Simulation summary

Crystal, Space group, Case, Method, Result
Pd₆YO₈, "Fm3̄m, cubic", "(111) slab, slab: large", "BEEF-vdW, on RPBE's structures", BEEF-vdW adsorption energy of OH 0.48 eV; BEEF-vdW adsorption energy of OOH 3.24 eV; BEEF-vdW adsorption energy difference (OH minus OOH) -2.76 eV
Ir₂RhS₄, "C2/m, monoclinic", "(100) slab, slab: large", "BEEF-vdW, on RPBE's structures", BEEF-vdW adsorption energy of OH 0.46 eV; BEEF-vdW adsorption energy of OOH 3.63 eV; BEEF-vdW adsorption energy difference (OH minus OOH) -3.17 eV
Pt₈Te₇, "R3m, rhombohedral", "(0001) slab, slab: large", "BEEF-vdW, on RPBE's structures", BEEF-vdW adsorption energy of OH 0.91 eV; BEEF-vdW adsorption energy of OOH 3.95 eV; BEEF-vdW adsorption energy difference (OH minus OOH) -3.05 eV
Ti17Ta3PtAu11C16, Cm, (001) surface, "BEEF-vdW, on RPBE's structures", BEEF-vdW adsorption energy of OH 0.64 eV
C36 TaZn2, P63/mmc, (11-20) surface, "BEEF-vdW, on RPBE's structures", BEEF-vdW adsorption energy of OH -2.03 eV; adsorption energy ΔE_Cl calculated with the BEEF-vdW functional -2.43 eV; BEEF-vdW adsorption energy difference E_ads(Cl) − E_ads(OH) -0.40 eV
Al₃Ni₄Si, "P3̄m1, trigonal", (0001) slab, "BEEF-vdW, on RPBE's structures", BEEF-vdW adsorption energy of OH -1.09 eV; adsorption energy ΔE_Cl calculated with the BEEF-vdW functional -1.54 eV; BEEF-vdW adsorption energy difference E_ads(Cl) − E_ads(OH) -0.45 eV
Pt₄Ir₂Rh, "R3̄m, rhombohedral", "(0001) slab, slab: large", "BEEF-vdW, on RPBE's structures", BEEF-vdW adsorption energy of OH 0.96 eV; BEEF-vdW adsorption energy of OOH 3.86 eV; BEEF-vdW adsorption energy difference (OH minus OOH) -2.90 eV
AgInSe₂ (silver indium selenide), "R3̄m, rhombohedral", (101̄1) slab, "BEEF-vdW, on RPBE's structures", BEEF-vdW adsorption energy of OH 0.59 eV